Crystal  Symmetry  Case  Functional  Remark  Result
U4Te3O4  I4/mmm  N substituting for O, 25% N  PBEsol+SOC  -  average DOS within approximately ±0.4 eV of the Fermi level 1.700 states/eV per atom; M_tot per cell 7.091 μ_B; maximum local spin moment 2.021 μ_B; largest magnitude of the atomic orbital moment μL 1.695 μ_B
intermetallic SrPd4In  F-43m  -  r²SCAN  -  average DOS within approximately ±0.4 eV of the Fermi level 0.420 states/eV per atom
intermetallic CaLaPt4  F-43m  Ni on the Pt site, 1 in 16  optB88-vdW  -  average DOS within approximately ±0.4 eV of the Fermi level 0.604 states/eV per atom
yttrium silicide Y5Si3  P6_3/mcm  -  r2SCAN+rVV10+SOC  -  average DOS within approximately ±0.4 eV of the Fermi level 0.556 states/eV per atom
MgRhCu2  P4/mmm  neutral Mg vacancy, 32-atom cell  r2SCAN+SOC  -  average DOS within approximately ±0.4 eV of the Fermi level 0.570 states/eV per atom
Ta2Nb4As3P3  P1  -  r²SCAN  -  average DOS within approximately ±0.4 eV of the Fermi level 0.211 states/eV per atom
gamma-TiAl  P4/mmm  Ni substituting for Al, 1 in 16  HSE06  -  average DOS within approximately ±0.4 eV of the Fermi level 0.620 states/eV per atom
intermetallic Nb5Al  C2/m  -  mBEEF  -  average DOS within approximately ±0.4 eV of the Fermi level 0.921 states/eV per atom
intermetallic Mg7Ga4  P-6m2  -  LDA  -  average DOS within approximately ±0.4 eV of the Fermi level 0.323 states/eV per atom
Ga2SbS4  I4/m  Ge on the Sb site, 1 in 4  mTASK  doubtful: the average over energy may be far from the value at the Fermi level itself, and can even change the other way  average DOS within approximately ±0.4 eV of the Fermi level 0.288 states/eV per atom
intermetallic FeGa4Al  I4/mcm  -  PBEsol  -  average DOS within approximately ±0.4 eV of the Fermi level 0.593 states/eV per atom; spin polarization around the Fermi energy -19.61 %; maximum local spin moment 0.618 μ_B
titanium niobium tungsten nitride TiNbWN3  P-6  neutral vacant Nb site, 36-atom cell  HSE12s  -  average DOS within approximately ±0.4 eV of the Fermi level 0.125 states/eV per atom